{"formula": "V2PdAgS4", "sg": "P-3m1", "case": "(11-20)-oriented surface, t_film = 7.8 Å", "xc": "PBEsol", "net spin moment [μB/atom]": 0.11}
{"formula": "Be2Cu4SnGeS8", "sg": "C2", "xc": "r²SCAN", "photon energy at which the absorption coefficient reaches 10 μm⁻¹ [eV]": 1.824, "optical reflectivity at a wavelength of 589 nm [%]": 30.53, "refractive index at 589 nm": 3.041, "k at 589 nm": 1.085, "refractive index at 193 nm": 2.430, "k at 193 nm": 1.316}
{"formula": "Hf2GeSiO8", "sg": "Cmm2", "case": "hafnium-site erbium (Er_Hf) (site 1 of 2), 1 out of 8", "xc": "PBEsol", "calculated ε(lowest unoccupied) − ε(highest occupied) [eV]": 0.000}
{"formula": "AgSnCrSe3", "sg": "Cmcm", "case": "(010)-oriented surface, t_film = 14.4 Å", "xc": "HSEsol", "net spin moment [μB/atom]": 0.50}
{"formula": "Ta2Mo2S5Se3", "sg": "P3m1", "case": "neutral Se vacancy (site 2 of 3), 48-atom cell", "xc": "r²SCAN+D3(BJ)", "average outward relaxation of the first-neighbor shell around the defect [Å]": -0.035}
{"formula": "Pb2ZrNbO6", "sg": "R3m", "xc": "r²SCAN", "average DOS within approximately ±0.4 eV of the Fermi level [states/eV per atom]": 0.379}
{"formula": "LaCoGe2", "sg": "Cmcm", "case": "(001) surface, 8.4 Å film", "xc": "PBEsol", "average DOS within approximately ±0.2 eV of the Fermi level [states/eV per atom]": 0.860}
{"formula": "Pt2Al3", "sg": "P-3m1", "case": "aluminum-site iron (Fe_Al) (6-fold site), 1 out of 18", "xc": "PBEsol", "substitution energy [eV]": 2.11}
{"formula": "ZrV3Mo2Ge4", "sg": "Amm2", "xc": "LAK", "remark": "doubtful: it includes the strain energy of another functional's geometry", "ΔHf [eV atom⁻¹]": -0.23}
{"formula": "Hf5Si3", "sg": "P63/mcm", "xc": "mBEEF", "average DOS within approximately ±0.4 eV of the Fermi level [states/eV per atom]": 0.454}
{"formula": "Ga5AlP6", "sg": "Pmm2", "xc": "HSE06", "calculated maximum gap around the Fermi energy [eV]": 2.279, "calculated ε(lowest unoccupied) − ε(highest occupied) [eV]": 2.279}
{"formula": "Ti2CuAl", "sg": "P3m1", "case": "neutral Ti vacancy (site 2 of 4), 32-atom cell, from the pure elements", "xc": "PET-MAD-S 1.6 (machine-learned potential)", "defect formation enthalpy ΔHf [eV]": 1.20}